DFT results

LaCoSbO (space group P4/nmm) by r²SCAN -> maximum atomic magnetic moment μ_max 1.31 μ_B, volume magnetization μ0M 0.00 T, abs((N_↑ − N_↓)/(N_↑ + N_↓)) at EF 0.00 %, energy of the lowest non-ferromagnetic order relative to the ferromagnetic state -27 meV per magnetic atom
copper cadmium selenide CuCd4Se5 (space group I-4m2, No. 119) by r²SCAN+rVV10 -> calculated bandgap energy 0.00 eV
(30-34)-oriented Zr5Sb3Se surface (space group P6_3/mcm, No. 193) by r²SCAN -> workfunction 3.73 eV
MgCu2SiTe4 (space group I-42m, No. 121) by PBEsol -> density 5.27 g/cc, formation energy with respect to competing phases 30 meV/atom
SrMgAu5 intermetallic (space group I-4m2, No. 119) by r²SCAN -> calculated bandgap energy 0.00 eV
Sc5SiSe4 (space group I4/m) by r²SCAN -> density 4.61 g/cc, formation energy with respect to competing phases 4 meV/atom, cohesion energy 5.16 eV per atom, D(EF) 0.48 per eV per atom
calcium hafnium oxide Ca2HfO4 (space group Pbam, No. 55) by HSE06 -> calculated bandgap energy 5.49 eV
RbSbSe2 (space group P-1, No. 2) by r²SCAN+rVV10 -> heat of formation -0.82 eV per atom